DFT results

1. Mo-Ir-Zn compound Mo2Ir3Zn [P4/mmm]: DFT (r2SCAN) unscreened plasma frequency 6.42 eV, vF,rms 6.79 ×10⁵ m/s, resistivity–mean free path product (ρλ) 8.64 ×10⁻¹⁶ Ω m², lowest plasma frequency ωp 5.24 eV, highest plasma frequency ωp in any direction 6.93 eV, product of resistivity and electron mean free path along the most favourable axis 7.37 ×10⁻¹⁶ Ω m²